Calculated properties

Task: estimate the LDA result for the (001) surface plane of Co₂Rh [Immm] (thickness t = 15.4 Å) (remark: doubtful: it includes the strain energy of another functional's geometry).
Answer: surface energy σ 2.8 J m-2

Task: estimate the PET-OMAD-S (machine-learned potential) result for the (100) surface plane of indium monobismuthide (InBi) [P4/nmm] (thickness t = 9.8 Å).
Answer: surface energy σ 0.4 J m-2

Q: What does PET-MAD-S 1.6 (machine-learned potential) give for the (010) surface plane of ordered Sn₀.₂₅Ge₀.₇₅Te [Cm] (thickness t = 8.4 Å)?
A: The surface energy σ is 0.2 J m-2.

In experiments on TiO2 (rutile, P42/mnm), the mean surface energy is 2.2 J/m² (calorimetry).
Q: What does PBE give for the (010) surface plane of titanium(IV) oxide-II (thickness t = 11.0 Å) (remark: doubtful: it includes the strain energy of another functional's geometry)?
A: The surface energy σ is 0.8 J m-2.

Q: What does LDA give for the (110) surface of TiNbRu2 [Fm-3m] (6.6 Å film) (remark: doubtful: it includes the strain energy of another functional's geometry)?
A: The surface energy σ is 2.6 J m-2.

Q: What does r2SCAN give for the (010) surface of Y2Al3SnSi [Cm] (8.2 Å film) (remark: doubtful: it includes the strain energy of another functional's geometry)?
A: The surface energy σ is 1.1 J m-2.

Task: estimate the MACE-MPA-0 (machine-learned potential) result for the (010) surface plane of Al₃AsNP [Imm2] (thickness t = 3.7 Å).
Answer: surface energy σ 0.6 J m-2

Q: What does EAM (force field) give for the (110) surface plane of Fe₄Ni [I4/m] (thickness t = 4.5 Å)?
A: The surface energy σ is 1.8 J m-2.

Task: estimate the PET-OMAD-S (machine-learned potential) result for the (110) surface plane of rock-salt cadmium monosulfide [Fm-3m] (thickness t = 5.7 Å).
Answer: surface energy σ 0.8 J m-2

Task: estimate the WC result for the (010) surface plane of ordered Hf₀.₅Ti₀.₅Si [Pmc2₁] (thickness t = 15.4 Å) (remark: doubtful: it includes the strain energy of another functional's geometry).
Answer: surface energy σ 2.6 J m-2

Task: estimate the PET-OMat-S (machine-learned potential) result for the (0001) surface plane of layered hexagonal aluminium nitride (thickness t = 18.8 Å).
Answer: surface energy σ 0.7 J m-2

Q: What does r2SCAN give for the (0001) surface plane of corundum-type diindium trioxide (thickness t = 9.7 Å) (remark: doubtful: it includes the strain energy of another functional's geometry)?
A: The surface energy σ is 1.4 J m-2.

Task: estimate the SevenNet-0 (machine-learned potential) result for the (101) surface plane of As₂BaCo₂ [I4/mmm] (thickness t = 7.4 Å).
Answer: surface energy σ 0.7 J m-2

Q: What does optB86b-vdW give for the (010) surface plane of Ge₂NiPd [Pmn2₁] (thickness t = 11.2 Å) (remark: doubtful: it includes the strain energy of another functional's geometry)?
A: The surface energy σ is 1.7 J m-2.

Task: estimate the PET-OMAD-S (machine-learned potential) result for the (100) surface of RbKS3 [Cmc21] (7.4 Å film).
Answer: surface energy σ 0.2 J m-2

Q: What does SevenNet-l3i5 (machine-learned potential) give for the (0001) surface plane of Fe₃Ge [P6₃/mmc] (thickness t = 8.1 Å)?
A: The surface energy σ is 1.1 J m-2.

Task: estimate the WC result for the (100) surface plane of GeRuS [Pmn2₁] (thickness t = 7.4 Å) (remark: doubtful: it includes the strain energy of another functional's geometry).
Answer: surface energy σ 1.6 J m-2

Task: estimate the PBEsol result for the (001) surface plane of CoFe [Imma] (thickness t = 4.0 Å).
Answer: surface energy σ 2.5 J m-2

Task: estimate the PET-MAD-S 1.6 (machine-learned potential) result for the (11-20) surface plane of AlB2-type magnesium diboride [P6/mmm] (thickness t = 4.6 Å).
Answer: surface energy σ 2.7 J m-2

Q: What does PBEsol give for the (100) surface plane of CrFe₄ [C2/m] (thickness t = 5.7 Å)?
A: The surface energy σ is 3.1 J m-2.

Task: estimate the CHGNet 0.3.0 (machine-learned potential) result for the (11-20) surface plane of sodium bismuth disulfide (NaBiS₂) [R-3m] (thickness t = 4.0 Å).
Answer: surface energy σ 0.1 J m-2

Task: estimate the r2SCAN result for the (110) surface plane of ordered Mg₀.₇₅Zn₀.₂₅O [P4/mmm] (thickness t = 8.5 Å) (remark: doubtful: it includes the strain energy of another functional's geometry).
Answer: surface energy σ 1.0 J m-2

Q: What does PBE give for the (010) surface plane of ordered In₀.₇₅Ga₀.₂₅N [Cm] (thickness t = 8.7 Å)?
A: The surface energy σ is 1.2 J m-2.

Task: estimate the r2SCAN result for the (010) surface of Ni2Ge [Pnma] (5.8 Å film) (remark: doubtful: it includes the strain energy of another functional's geometry).
Answer: surface energy σ 1.8 J m-2